Computed values

formula, symmetry, case, theory, remark, result
monoclinic HfO2, P21/c, "Sc on Hf's site next to interstitial H, charge -1, spin 1/2, about C1 symmetry, nucleus: Sc with 7 O at 2.10 to 2.23 Å and 1 H at 2.38 Å, part of the defect, 4.14 Å from the atom with the most spin", hybrid DFT (HSE06), not checked against measurements; this charge is never the stable one, quadrupole coupling eQVzz/h of ⁴⁵Sc 5.34 MHz; field-gradient asymmetry η 0.60
Ni substituting for Si at the coincidence interface of C54 TiSi2(001) with Si-terminated 3C-SiC(111), -, "one solute atom per 0.59 nm², matched at 3:7 surface cells, rotated by 10.7°, SiC strained by 1.6% and 1%, with a the shortest axis and c the longest", RPBE, "not checked against measurements; an idealized interface, with no sites tried inside the SiC", segregation energy from a substitutional site in bulk TiSi2 (negative if bound) (most stable site) -2.14 eV